RhTi<sub>3</sub> (space group Pm-3n) was studied in r²SCAN+D3(BJ)-ATM, where its density of states within about 0.2 eV of the Fermi level equals 1.371 states/eV per atom.

SnAl<sub>2</sub>Mn<sub>3</sub> (space group P-3m1) was studied in LDA, where its density of states within about 0.2 eV of the Fermi level equals 1.093 states/eV per atom, its spin polarisation near the Fermi level equals -78.80 % and its largest spin moment on one atom equals 1.406 μB.